Compound & Space group & System & Theory & Remark & Result \\
\hline
amorphous InGaZnO$_4$ with a low mass density of 4.75 g cm⁻³ & - & O atom (bonded to 1 In, 1 Ga and 1 Zn; 3.48 Å from the defect) at an O vacancy holding one H (charge +1; as H on metal; the missing O was bonded to 1 Ga and 2 Zn; nearest metals Ga at 1.8 Å, Zn at 2.1 Å, Zn at 2.8 Å, In at 3.1 Å and Ga at 3.7 Å) & HSE06 on r2SCAN geometries & such values missed their lab check; a learned potential made the glass & quadrupole coupling C_Q of ¹⁷O 4.78 MHz \\
otherwise H-passivated Si(110) surface & - & reaction GaCl3(g) → GaCl2* + Cl* (dissociative adsorption) at two bonded surface atoms (bare Si and bare Si), 1.25 nm² cell & r2SCAN+rVV10 & this method missed its lab check on barriers; no saddle was found & activation barrier (from the start of the path) 0.00 eV \\
an O vacancy with added S near the interface of amorphous HfO2 on amorphous In2O3 & - & 2.0 Å into the amorphous HfO2 from interface 1 & HSE06 & one site in one model; shallow levels aren't counted; includes a wider rearrangement of the stack & stable charge with the Fermi level at the VBM of amorphous In2O3 4 e; stable charge with the Fermi level at the CBM of amorphous In2O3 2 e \\
bcc-W(100) + 1 C adatom/cell & - & 161 Å² surface cell & r²SCAN & not checked against measurements; the bare face reconstructs in this cell & fraction of reflected electrons that keep their in-plane wavevector 0.66; fraction of electrons reflected into another band 0.37 \\
Ag_Si in CoSi(100) (Co/Si-terminated, site depth 3.0 Å) & - & - & RPBE on rescaled rev-vdW-DF2 geometries & the same calculation in rev-vdW-DF2 missed its lab check on pure metals & segregation energy (from the like site 4.4 Å deep, negative if this site is favored) -0.04 eV \\
monoclinic HfO2 & P21/c & C on O's site, on the O site with 3 Hf neighbours at a mean 2.08 Å, net spin 1 μB at charge +5 and 0 μB at charge +4 & HISS & it has rearranged away from the named sites; one charge is never the lowest (negative U); one vibration describes it poorly; such values missed their lab check & Huang Rhys factor (charge +5, from the geometry of charge +4) 70; effective phonon energy (charge +5, along the +5/+4 configuration coordinate) 39 meV; Huang Rhys factor (charge +4, from the geometry of charge +5) 71; effective phonon energy (charge +4, along the +5/+4 configuration coordinate) 43 meV \\
Ru(EtCp)2 adsorbed on bare Ru(0001) & - & coverage 0.99 per nm², intact & rev-vdW-DF2 & the same calculation in r2SCAN+rVV10 missed its lab check; at best metastable, as a reacted form is lower in r2SCAN+rVV10 & adsorption energy (negative if bound) -1.36 eV \\
methylated a-SiO$_2$ slab modeling SiOCH, bearing 2.8 Si-CH$_3$ groups and 1.4 OH groups per nm² & - & MoO2Br2 adsorbed, 1.45 nm² cell & rev-vdW-DF2//r2SCAN+rVV10 & not checked against measurements; one patch of a glass that a learned potential made; the slab may have a lower form & molecular adsorption energy (negative if bound) -0.62 eV \\
α-Al2O3 & R-3c & interstitial O, net spin 1 μB at charge -1 and 0 μB at charge -2 & r²SCAN & one charge is never the lowest (negative U); this method missed its lab check & transition level above valence band (-1/-2) 3.14 eV; transition level below conduction band (-1/-2) 4.01 eV \\
boron-doped wurtzite AlN (16.7% of cation sites) & - & (0001) film at 0% biaxial strain, one quasi-random Al40B8N48 cell, single domain & r2SCAN+rVV10 & this method missed its lab check & piezoelectric constant d33,f of a clamped film (along its normal) 2.93 pm/V \\
Al1 As1 & F$\bar{4}$3m & (110) antiphase boundary, after sliding sideways from the ideal structure, with 2×10²⁰ free electrons per cm³ & PBEsol on r2SCAN geometries & not checked against measurements & fault energy 847 mJ/m² \\
gas-phase dissociation SnMe(OH)2 → Sn(OH)2 + CH3 & - & - & B2GP-PLYP-D3(BJ)//ωB97X-D3(BJ) & not checked against measurements & bond dissociation energy at 0 K 0.68 eV \\
Ru vacancy on the Al-terminated (100) surface of CsCl-type RuAl & - & ideal cut, lowest-energy termination & PBEsol + transition-state theory with r2SCAN vibrations & the same calculation in r2SCAN missed its lab check on pure metals' adatoms; uses lower magnetic states in which it wasn't relaxed & log10 of the defect's own diffusion coefficient in cm²/s at 300 °C -24.2; log10 of the surface mass-transport diffusivity δD in cm³/s at 100 °C (stoichiometric crystal) -62.9; log10 of the surface mass-transport diffusivity δD in cm³/s at 300 °C (stoichiometric crystal) -43.7; log10 of the surface mass-transport diffusivity δD in cm³/s at 400 °C (stoichiometric crystal) -38.4 \\
gas-phase dissociative ionization e⁻ + As(OMe) → As + OCH3⁺ (rearranged) + 2 e⁻ & - & - & B2GP-PLYP-D3(BJ)//ωB97X-D3(BJ) & not checked against measurements & thermochemical threshold energy at 0 K 9.90 eV \\
free-standing (111) slab of monoclinic (P21/c) ZrO$_2$ with 5 cation layers & - & at -3% biaxial strain, bare & r2SCAN+rVV10 & not checked against measurements & spacing between cation layers 1 and 2 (counted from the surface, mean of both faces) 2.918 Å; spacing between cation layers 2 and 3 (counted from the surface, mean of both faces) 2.917 Å \\
thermal ALD of CoSi$_2$ on Si-terminated CoSi$_2$(111) using Co$_2$(CO)$_8$ and then SiH$_3$CH$_3$ & - & doses: 10 Pa for 2 s then 100 Pa for 10 s, with 5 s purges & a mean-field microkinetic model on r2SCAN+rVV10//rev-vdW-DF2 (worse than guessing on published processes) & this model missed its lab check; growth from the precursor alone may be false; the model has no sink for the precursor's carbon, so any that stays limits growth; saturation is unsure, as dense layers rebuild the surface; no growth of CoSi2, with solid C favoured; that may be false, as this functional puts deposition too far uphill & net Co growth per cycle (200 °C) 0.00 atoms/nm²; net Si growth per cycle (200 °C) 0.00 atoms/nm² \\
wurtzite GaN & - & N$_\text{i}$ center, charge +1, spin 1, about Cs symmetry, nucleus: Ga with 4 N at 1.92 to 1.95 Å, 4.58 Å from the atom with the most spin, mean of 2 alike & HSE06 & the isotropic part lacks core polarization & isotropic ⁶⁹Ga hyperfine coupling a 6.27 MHz; axial ⁶⁹Ga hyperfine coupling b (A∥ = a + 2b) 0.86 MHz \\
sinoite (Si$_2$N$_2$O) & - & H$_\text{i}$-O$_\text{N}$ complex, charge +1, spin 1/2, about C1 symmetry, nucleus: N with 3 Si at 1.72 to 1.73 Å, 2.52 Å from the atom with the most spin & PBEsol on HSE06 geometries & this charge is never the stable one & isotropic ¹⁴N hyperfine coupling a 6.09 MHz; axial ¹⁴N hyperfine coupling b (A∥ = a + 2b) 2.22 MHz; quadrupole coupling eQVzz/h of ¹⁴N -2.01 MHz; net spin on the atom (in its Voronoi cell) 0.038 electrons \\
a-In–Ga–Zn–O with cation ratio In:Ga:Zn = 2:2:1 & - & O atom (bonded to 2 In and 2 Zn at 1.94 to 2.15 Å), defect-free, quenched sample 8 & LAK on r2SCAN geometries & such values missed their lab check; a learned potential made the glass & quadrupole coupling C_Q of ¹⁷O -2.58 MHz \\
MoF6 adsorbed on Mo(111) & - & - & rev-vdW-DF2 & - & shortest bond from adsorbate F to surface Mo 2.08 Å; longest Mo-F bond length within the adsorbate 2.08 Å \\
amorphous MgSiO3 & - & reaction Si-O + H2O → Si-OH + H-O of one molecule with one Si-O bond, at one 1.62 Å bond picked as typical, with the attacked Si bonded to 4 O, and the leaving O to 2 Si at an angle of 122° to the bond & PBE0-D3(BJ) on r2SCAN+rVV10 geometries & a learned potential made the glass & calculated gap of the cell at Γ (before the molecule comes) 6.20 eV; calculated gap of the cell at Γ (with the molecule beside it, before it reacts) 6.20 eV \\
2×1-reconstructed silicon (001) surface passivated with hydrogen & - & neutral Pb atom on Si's site, 2.36 nm² cell & rev-vdW-DF2//r2SCAN+rVV10 & r2SCAN+rVV10 missed its lab check & segregation energy from the ninth atomic layer to the top atomic layer (negative if favourable) -0.20 eV; segregation energy from the ninth atomic layer to the second atomic layer (negative if favourable) -0.30 eV; segregation energy from the ninth atomic layer to the third atomic layer (between the dimer rows) (negative if favourable) -0.33 eV; segregation energy from the ninth atomic layer to the third atomic layer (under a dimer row) (negative if favourable) 0.04 eV; segregation energy from the ninth atomic layer to the fourth atomic layer (between the dimer rows) (negative if favourable) -0.26 eV; segregation energy from the ninth atomic layer to the fourth atomic layer (under a dimer row) (negative if favourable) 0.18 eV \\
gaseous Zr(tBu)Cl3 & - & name: (tert-butyl)trichlorozirconium & ωB97M-V//ωB97X-D3(BJ) & - & change in the cation's energy on relaxing from the neutral's geometry -0.75 eV; change in the anion's energy on relaxing from the neutral's geometry -0.53 eV \\
an adlayer of atomic F on Al/Ir-terminated IrAl(110) & - & 1.02 nm² cell & r2SCAN+rVV10//rev-vdW-DF2 & not checked against measurements; the surface itself rearranges; may be far too high, as forms that rebuild the surface were set aside & mean formation energy per adsorbate (11.7 per nm², against F2(g)) -3.64 eV; mean formation energy per adsorbate (13.7 per nm², against F2(g)) -3.67 eV \\